{"formula": "AlGaPAs", "sg": "No. 119", "xc": "r²SCAN", "remark": "doubtful: the cell and its end members may not have kept one structure", "energy of mixing from Al2PAs and Ga2PAs in the P4/mmm structure [meV/atom]": 10.10}